Calculated properties

When Li2TaNbO6 (R-3) (+1.5% uniaxial strain along [0001], other dimensions held) is calculated with DFT (PBE), the hole effective mass (harmonic mean over directions) is 1.937 m_e, the strain energy is 1.837 meV per atom and the σ (uniaxial, tension positive) is 4.093 GPa.
When GaAlP₂ (Pmc2₁) (+1.12% shear strain between [010] and [001]) is calculated with GLLB-SC, the hole effective mass (harmonic mean over directions) is 0.389 m_e.
When ilmenite-type CaSnO₃ is calculated with optB88-vdW (remark: doubtful), the hole effective mass (harmonic mean over directions) is 2.306 m_e.
We ran optB86b-vdW on LiSbO3 (R-3) (on the lattice of LiBiO3) and found that its hole effective mass (harmonic mean over directions) is 3.708 m_e.
We ran DFT (PBE) on spinel ZnIn₂O₄ (Fd3̄m) (+2% uniaxial strain along [111]) (remark: doubtful) and found that its hole effective mass (harmonic mean over directions) is 1.576 m_e.
We ran r2SCAN+D3(BJ) on Ca2TiSiO6 (Fm-3m) (remark: doubtful) and found that its hole effective mass (harmonic mean over directions) is 1.046 m_e.
We ran DFT (PBE) on Pb₂ZrTiO₆ (Fm3̄m) and found that its hole effective mass (harmonic mean over directions) is 0.439 m_e.
When HfZrSnO₆ (P3m1) is calculated with PW91, the hole effective mass (harmonic mean over directions) is 0.990 m_e.
We ran DFT (PBE) on a two-dimensional (2D) nanosheet of Sn₃Se₅S (-1% biaxial strain in its plane) and found that its hole effective mass (harmonic mean over directions) is 0.406 m_e, its strain energy is 2.337 meV per atom and its average in-plane stress σ2D (+ tensile, − compressive) is -0.800 N/m.
We ran TPSS on anti-Ruddlesden–Popper Ca4As2O (I4/mmm) (+1% uniaxial strain along [001]) and found that its hole effective mass (harmonic mean over directions) is 0.350 m_e.
We ran DFT (PBEsol) on BaCaH4 (Pmn21) and found that its hole effective mass (harmonic mean over directions) is 1.075 m_e, its modulus of rigidity (Hill average) is 19.21 GPa, its Hill Young's modulus EH is 49.07 GPa, its isotropic Poisson ratio (VRH) is 0.277 and its longitudinal sound velocity vl (polycrystalline) is 4.239 km/s.
We ran optB88-vdW on LiScS₂ (R3m) (remark: doubtful) and found that its hole effective mass (harmonic mean over directions) is 1.593 m_e.